Calculated properties

According to DFT-LDA, perovskite BaTiO₃ with 1 K at Ba sites and 1 Nb at Ti sites among 8 formula units (single quasi-random supercell, zero stress) (remark: not checked against measurements) has a formation energy relative to 0.875 perovskite BaTiO₃ + 0.125 perovskite KNbO₃ of 22.0 meV per formula unit.